tetragonal intermetallic Pt2CuIn [P4/mmm] by r²SCAN -> In 5p orbital occupancy per atom 2.2, DOS-weighted average of E − EF over occupied In 5p states -4.66 eV